[rev-vdW-DF2] an 8-layer stack of MoS2 in AbA BcB CaC AbA BcB CaC AbA BcB stacking, sites lettered from the bottom, anions in capitals (remark: not checked against measurements): atom-averaged electrostatic potential of layer 8 minus that of layer 7 (counting from the bottom) = -71.7 mV
[rev-vdW-DF2 with spin-orbit coupling] multilayer WS₂ with 8 layers in the AbA-BcB-CaC-AbA-BcB-CaC-AbA-BcB configuration, stacking listed bottom to top, anions in uppercase (remark: not checked against measurements): atom-averaged electrostatic potential of layer 8 minus that of layer 7 (counting from the bottom) = -68.6 mV
[rev-vdW-DF2] an 8-layer stack of BN in Ab Bc Ca Ab Bc Ca Ab Bc stacking, sites lettered from the bottom, anions in capitals (remark: not checked against measurements): atom-averaged electrostatic potential of layer 8 minus that of layer 7 (counting from the bottom) = 108.0 mV